Compound, Symmetry, Case, Functional, Remark, Result
Ga2Al4PAs5, P3m1, "Hg substituting for Ga (site 1 of 2), 12.5% Hg", PBEsol, "doubtful: the moment doesn't fit the electron count, so bands are partly filled on this k-mesh", net spin moment of the cell 0.556 μB; largest spin moment on one atom 0.068 μB
InTe, P63/mmc, "sheet, 1 layer", PBE+D3, -, cleavage energy 0.3 J/m2
TiSiC2, P63mc, "(11-20) surface, 7.9 Å film", PBE, doubtful: it includes the strain energy of another functional's geometry, surface energy 1.8 J/m2
GeSSe5Sn2, -, "Bi substitutional on Sn (next to 2 S and 4 Se) in a sheet, 1/6 substitution", PBEsol, doubtful, work function 6.0 eV